DFT results

B1 YSb(110) slab, film thickness 13.0 Å by DFT-r2SCAN → calculated bandgap energy 0.0 eV
SrNi₂Ge₂(101) slab (I4/mmm, #139), film thickness 11.5 Å by DFT-PBE → density of states N(E) averaged over approximately E_F ± 0.2 eV 0.710 states/eV per atom
Mg₂SnCdSe₄ (P4/mmm, #123), Ga_Cd center, sublattice concentration 1/4 by DFT-PBEsol → lattice constant a 3.996 Å, lattice parameter c 11.24 Å, average bond length at the dopant site (6 nearest neighbors) 2.770 Å, change in average atomic volume -0.646 %
SnGe₃ (P3m1, #156), Sb_Sn center, dopant: Sb, 25% by DFT-r2SCAN (remark: doubtful) → density of states N(E) averaged over approximately E_F ± 0.4 eV 0.215 states/eV per atom